- NaInSe2 (sodium indium selenide) in R-3m, +3.6% equibiaxial strain in (0001): DFT (PBEsol) C33 48.06 GPa, C44 21.57 GPa, strain energy E_s 16.86 meV per atom, average in-plane stress (tensile positive) 3.186 GPa, Poisson's ratio ν_H in the Hill approximation 0.241, polycrystalline P-wave velocity 3.510 km/s
- AlSb in F-43m, +3% biaxial strain in the (001) plane: PET-OMat-S (machine-learned potential) strain energy E_s 11.76 meV per atom, average in-plane stress (tensile positive) 2.035 GPa